First-principles data

[r²SCAN on HSE06 geometries] wurtzite zinc oxide (P63mc), Rh incorporated on the Zn sublattice (Rh_Zn), charge 0, spin 3/2, about C3v symmetry, nucleus: Zn with 4 O at 1.96 to 1.98 Å, 3.27 Å from the atom with the most spin, mean of 6 alike (remark: the isotropic part lacks core polarization): isotropic ⁶⁷Zn hyperfine coupling a = -0.83 MHz, axial ⁶⁷Zn hyperfine coupling b (A∥ = a + 2b) = -0.24 MHz